Simulation summary

r2SCAN with half a core hole run on low-density a-InGaZnO₄ (ρ = 5.53 g/cm³), O atom (neighbours In at 2.09 Å (which has 5 O), In at 2.21 Å (6 O), In at 2.22 Å (6 O), In at 2.45 Å (6 O)), no defects, quench #2, broadening = 1 eV, energy calibrated to expt. ZnO peak (remark: such values missed their lab check; a learned potential made the glass) finished: O K-edge XANES onset energy at σ = 0.25 Mb = 530.98 eV, absorption-weighted mean photon energy ⟨E⟩ at the O K edge from 528 to 548 eV = 538.23 eV, photon energy of the 1st of 2 absorption maxima at the oxygen K edge = 532.8 eV, energy of the 2nd of 2 peaks in the O K-edge XANES = 538.2 eV